Simulation summary

crystal, space group, case, method, remark, result
MnRh2Ga, #225, -, v2-sregTM, -, density of states N(E) averaged over approximately EF ± 0.4 eV 0.607 states/eV per atom; spin polarisation near the Fermi level 72.00 %; max. atomic spin moment ms 3.497 μ_B
Ca2ZnNAs, P4/mmm, "P substituting for As, 12.5% P", OFR2, -, density of states N(E) averaged over approximately EF ± 0.4 eV 0.109 states/eV per atom
SrCa2Nb3O9, P-3m1, -, vdW-DF-C09, -, density of states N(E) averaged over approximately EF ± 0.4 eV 0.238 states/eV per atom
TiSnS2Se2, Cm, -, r²SCAN, "doubtful: the average over energy may be far from the value at the Fermi level itself, and can even change the other way", density of states N(E) averaged over approximately EF ± 0.4 eV 0.179 states/eV per atom
TaNb3SeS11, Pm, -, r²SCAN+D3(BJ), -, density of states N(E) averaged over approximately EF ± 0.4 eV 0.215 states/eV per atom; enthalpy of mixing ΔH_mix from the Pm end members Ta4SeS11 and Nb4SeS11 2.330 meV/atom
NbS, P3m1, "Zn substituting for Nb, 1 in 18", GGA-PBEsol, -, density of states N(E) averaged over approximately EF ± 0.4 eV 0.580 states/eV per atom
Y2Au3Zn4Al, #115, "silver replacing zinc (site 3 of 3), on 1 of 16 sublattice sites", r²SCAN, -, density of states N(E) averaged over approximately EF ± 0.4 eV 0.447 states/eV per atom
NbAsTe, #12, -, MS-PBEl, -, density of states N(E) averaged over approximately EF ± 0.4 eV 0.606 states/eV per atom
TiMnGaC, #187, -, HSE, -, density of states N(E) averaged over approximately EF ± 0.4 eV 0.284 states/eV per atom; spin polarisation near the Fermi level -25.38 %; max. atomic spin moment ms 3.645 μ_B
Ta2FeIr2NiZn2, #115, "aluminum replacing zinc, on 1 of 8 sublattice sites", GGA-PBEsol, -, density of states N(E) averaged over approximately EF ± 0.4 eV 0.474 states/eV per atom
VW3O8, Immm, -, WC, -, density of states N(E) averaged over approximately EF ± 0.4 eV 0.401 states/eV per atom; spin polarisation near the Fermi level -1.07 %; max. atomic spin moment ms 1.335 μ_B
La2PdNi3Ga4, #115, "neutral gallium vacancy defect (site 2 of 3), cell size N_atoms = 30", GGA-PBEsol, -, density of states N(E) averaged over approximately EF ± 0.4 eV 0.772 states/eV per atom
VMo3, #225, "chromium replacing vanadium, on 1 of 8 sublattice sites", HSE, -, density of states N(E) averaged over approximately EF ± 0.4 eV 0.415 states/eV per atom
Ta2W2MoRu5, #10, "nickel replacing ruthenium (next to 2 Mo, 5 Ru, 2 Ta and 4 W), on 1 of 15 sublattice sites", r²SCAN, -, density of states N(E) averaged over approximately EF ± 0.4 eV 0.607 states/eV per atom
Hf2SiGe, P4/mmm, -, GGA-PBEsol, -, density of states N(E) averaged over approximately EF ± 0.4 eV 0.285 states/eV per atom; isotropic shear modulus μ (Hill approximation) 45.09 GPa; modulus of elasticity (Hill average) 121.0 GPa; enthalpy of mixing ΔH_mix from the Fm-3m end members HfSi and HfGe 2.072 meV/atom; Poisson's ratio (Hill) 0.341; polycrystalline longitudinal sound velocity 4.334 km/s
PtBiSe, #198, -, GGA-PBEsol, -, density of states N(E) averaged over approximately EF ± 0.4 eV 0.432 states/eV per atom
Sc6IrTe2, #157, "selenium replacing tellurium, on 1 of 12 sublattice sites", r²SCAN+SOC, -, density of states N(E) averaged over approximately EF ± 0.4 eV 0.862 states/eV per atom
SrNi2Al9, #191, -, GGA-PBEsol, -, density of states N(E) averaged over approximately EF ± 0.4 eV 0.324 states/eV per atom
cubic Ti2C, -, -, HSE, -, density of states N(E) averaged over approximately EF ± 0.4 eV 0.333 states/eV per atom
V2Pt9Au, #123, "nickel replacing platinum (site 4 of 4), on 1 of 18 sublattice sites", GGA-PBEsol, -, density of states N(E) averaged over approximately EF ± 0.4 eV 1.008 states/eV per atom; spin polarisation near the Fermi level 18.79 %; max. atomic spin moment ms 0.578 μ_B
Sc3MnAl3Si2, #157, "neutral scandium vacancy defect, cell size N_atoms = 27", GAM, not the ground state, density of states N(E) averaged over approximately EF ± 0.4 eV 0.552 states/eV per atom; spin polarisation near the Fermi level -32.02 %; max. atomic spin moment ms 3.413 μ_B
Pd4Hg3, #71, -, LDA, -, density of states N(E) averaged over approximately EF ± 0.4 eV 0.384 states/eV per atom
CrTaC2, R-3m, "Mn substituting for Cr, 25% Mn", GGA-PBEsol, -, density of states N(E) averaged over approximately EF ± 0.4 eV 0.512 states/eV per atom; spin polarisation near the Fermi level 21.94 %; total spin moment per cell 6.658 μ_B; max. atomic spin moment ms 1.880 μ_B
Ca2CuN2, I4/mmm, "neutral Cu-on-Ca antisite, 25-atom cell", LDA, -, density of states N(E) averaged over approximately EF ± 0.4 eV 0.515 states/eV per atom
Sn2AsTe, #166, "iodine replacing tellurium, on 1 of 7 sublattice sites", r²SCAN, -, density of states N(E) averaged over approximately EF ± 0.4 eV 0.433 states/eV per atom
ScAg3Al2, #194, "neutral carbon at an interstitial site, cell size N_atoms = 36", LDA, -, density of states N(E) averaged over approximately EF ± 0.4 eV 0.393 states/eV per atom
CrCu3Se4, #215, "gallium replacing chromium, on 1 of 4 sublattice sites", LDA, -, density of states N(E) averaged over approximately EF ± 0.4 eV 0.452 states/eV per atom; spin polarisation near the Fermi level 34.60 %; total spin moment per cell 1.11 μ_B; max. atomic spin moment ms 0.904 μ_B
RbCu4Se3, P4/mmm, "Cd substituting for Cu, 1 in 16", r²SCAN+SOC, -, density of states N(E) averaged over approximately EF ± 0.4 eV 0.405 states/eV per atom
Zr4GaC2, #63, "neutral zirconium-on-gallium antisite, cell size N_atoms = 42", r²SCAN, -, density of states N(E) averaged over approximately EF ± 0.4 eV 0.463 states/eV per atom
PdZn3, #12, "neutral palladium vacancy defect, cell size N_atoms = 32", GGA-PBEsol, -, density of states N(E) averaged over approximately EF ± 0.4 eV 0.297 states/eV per atom
TaCuZn2, P4mm, "Li substituting for Zn (next to 4 Ta and 8 Zn), 1 in 16", GGA-PBEsol, -, density of states N(E) averaged over approximately EF ± 0.4 eV 0.436 states/eV per atom
Ba2YHfO6, #225, "neutral yttrium-on-barium antisite, cell size N_atoms = 40", rVV10, -, density of states N(E) averaged over approximately EF ± 0.4 eV 0.706 states/eV per atom